Calculated properties

According to r²SCAN+rVV10, rhombohedral H6Na2O6Ti (space group R-3, #148) has a magnitude of CQ(Ti) of 1.31 MHz, a highest zero-field quadrupole resonance frequency of the Ti nuclei of 0.282 MHz, a zz component of the O electric-field-gradient tensor in its principal axis system of 11.8 ×10²¹ V/m², an asymmetry parameter η of the O EFG tensor of 0.25, a magnitude of CQ(O) of 7.30 MHz and a highest zero-field quadrupole resonance frequency of the O nuclei of 2.16 MHz.

At the r²SCAN level, hexagonal tantalum manganese silicide (Ta2Mn3Si) (space group P6_3/mmc, #194) shows a magnitude of CQ(Mn) of 32.8 MHz, a highest zero-field quadrupole resonance frequency of the Mn nuclei of 9.20 MHz, a zz component of the Si electric-field-gradient tensor in its principal axis system of -3.61 ×10²¹ V/m² and an asymmetry parameter η of the Si EFG tensor of 0.00.

At the r²SCAN+U level, trigonal lithium cobalt gallium oxide (Li3Co2GaO6) (space group P-3m1, #164) shows a magnitude of CQ(Ga) of 3.11 MHz and a highest zero-field quadrupole resonance frequency of the Ga nuclei of 1.55 MHz.

At the r²SCAN level, Pb5As3O9Cl (space group P63/m) shows a magnitude of CQ(Cl) of 1.67 MHz and a highest zero-field quadrupole resonance frequency of the Cl nuclei of 0.834 MHz.

According to r²SCAN+rVV10, trigonal cesium lanthanum cadmium bromide (CsLaCdBr6) (space group P-31c, #163) has a magnitude of CQ(La) of 3.38 MHz, a highest zero-field quadrupole resonance frequency of the La nuclei of 0.725 MHz, a zz component of the Cd electric-field-gradient tensor in its principal axis system of -1.27 ×10²¹ V/m², an asymmetry parameter η of the Cd EFG tensor of 0.00, a zz component of the Br electric-field-gradient tensor in its principal axis system of 10.8 ×10²¹ V/m² and an asymmetry parameter η of the Br EFG tensor of 0.84.

At the r²SCAN level, Sr2(AsO4)Br (space group Pbcm) shows a magnitude of CQ(Br) of 33.6 MHz and a highest zero-field quadrupole resonance frequency of the Br nuclei of 17.9 MHz.

According to r²SCAN+rVV10, tetragonal Cs5CuO2Se (space group P4/mmm, #123) has a magnitude of CQ(O) of 3.57 MHz, a highest zero-field quadrupole resonance frequency of the O nuclei of 1.07 MHz, a zz component of the Se electric-field-gradient tensor in its principal axis system of -1.15 ×10²¹ V/m² and an asymmetry parameter η of the Se EFG tensor of 0.00.

At the r²SCAN level, Na3PtSc3O8 (space group R-3m) shows a magnitude of CQ(Sc) of 18.1 MHz and a highest zero-field quadrupole resonance frequency of the Sc nuclei of 3.88 MHz.

According to r²SCAN+rVV10, monoclinic rubidium sodium thallium chloride (RbNa2Tl3Cl6) (space group C2/m, #12) has a magnitude of CQ(Na) of 1.55 MHz and a highest zero-field quadrupole resonance frequency of the Na nuclei of 0.794 MHz.

According to r²SCAN, Ag3GaAl (space group Cmcm) has a magnitude of CQ(Al) of 6.41 MHz and a highest zero-field quadrupole resonance frequency of the Al nuclei of 1.82 MHz.

At the r²SCAN level, orthorhombic niobium iron boride (NbFe4B2) (space group Cmmm, #65) shows a magnitude of CQ(B) of 0.494 MHz and a highest zero-field quadrupole resonance frequency of the B nuclei of 0.247 MHz.

At the r²SCAN level, MoSi2-type CuHf2 shows a magnitude of CQ(Cu) of 21.4 MHz and a highest zero-field quadrupole resonance frequency of the Cu nuclei of 10.7 MHz.

According to r²SCAN, delafossite CuInO2 (space group R-3m, #166) has a magnitude of CQ(In) of 145 MHz, a highest zero-field quadrupole resonance frequency of the In nuclei of 24.2 MHz, a zz component of the O electric-field-gradient tensor in its principal axis system of 1.51 ×10²¹ V/m², an asymmetry parameter η of the O EFG tensor of 0.00, a magnitude of CQ(O) of 0.936 MHz and a highest zero-field quadrupole resonance frequency of the O nuclei of 0.281 MHz.

According to r²SCAN+rVV10, CsRb2AuO2 (space group Pnma) has a magnitude of CQ(Rb) of 28.6 MHz and a highest zero-field quadrupole resonance frequency of the Rb nuclei of 15.3 MHz.

According to r²SCAN, orthorhombic lanthanum rhodium platinum boride (La2Rh4PtB4) (space group Fmmm, #69) has a magnitude of CQ(B) of 0.471 MHz and a highest zero-field quadrupole resonance frequency of the B nuclei of 0.239 MHz.

According to r²SCAN, trigonal barium calcium oxide (BaCa2O3) (space group P-3m1, #164) has a magnitude of CQ(Ca) of 1.32 MHz and a highest zero-field quadrupole resonance frequency of the Ca nuclei of 0.284 MHz.

According to r²SCAN+U, monoclinic CrO7P2Zn (space group P2_1/c, #14) has a magnitude of CQ(Cr) of 20.4 MHz and a highest zero-field quadrupole resonance frequency of the Cr nuclei of 10.6 MHz.

At the r²SCAN level, tetragonal CaSc2Au3 intermetallic (space group P4/mmm, #123) shows a magnitude of CQ(Sc) of 3.86 MHz and a highest zero-field quadrupole resonance frequency of the Sc nuclei of 0.828 MHz.

At the r²SCAN+rVV10 level, orthorhombic rubidium manganese tin selenide (Rb2MnSnSe4) (space group Fddd, #70) shows a magnitude of CQ(Mn) of 3.74 MHz, a highest zero-field quadrupole resonance frequency of the Mn nuclei of 1.11 MHz, a zz component of the Sn electric-field-gradient tensor in its principal axis system of 1.73 ×10²¹ V/m², an asymmetry parameter η of the Sn EFG tensor of 0.48, a zz component of the Se electric-field-gradient tensor in its principal axis system of 29.0 ×10²¹ V/m² and an asymmetry parameter η of the Se EFG tensor of 0.42.

According to r²SCAN, hexagonal titanium chromium silicide (Ti3Cr2Si3) (space group P6_3/mcm, #193) has a magnitude of CQ(Cr) of 7.98 MHz, a highest zero-field quadrupole resonance frequency of the Cr nuclei of 3.99 MHz, a zz component of the Si electric-field-gradient tensor in its principal axis system of 2.92 ×10²¹ V/m² and an asymmetry parameter η of the Si EFG tensor of 0.10.

According to r²SCAN, tetragonal nickel indium arsenide (Ni7InAs2) (space group I4/mmm, #139) has a magnitude of CQ(As) of 9.08 MHz and a highest zero-field quadrupole resonance frequency of the As nuclei of 4.54 MHz.

According to r²SCAN, LaZn11Al (space group C2/m) has a magnitude of CQ(Al) of 3.09 MHz and a highest zero-field quadrupole resonance frequency of the Al nuclei of 0.878 MHz.

According to r²SCAN+rVV10, K3SbSe3S (space group R3c) has a magnitude of CQ(Sb) of 25.4 MHz, a highest zero-field quadrupole resonance frequency of the Sb nuclei of 7.61 MHz, a zz component of the Se electric-field-gradient tensor in its principal axis system of 47.0 ×10²¹ V/m², an asymmetry parameter η of the Se EFG tensor of 0.03, a zz component of the S electric-field-gradient tensor in its principal axis system of 20.1 ×10²¹ V/m² and an asymmetry parameter η of the S EFG tensor of 0.00.

At the r²SCAN level, orthorhombic calcium nickel arsenide (CaNiAs2) (space group Cmcm, #63) shows a magnitude of CQ(Ni) of 9.55 MHz and a highest zero-field quadrupole resonance frequency of the Ni nuclei of 4.84 MHz.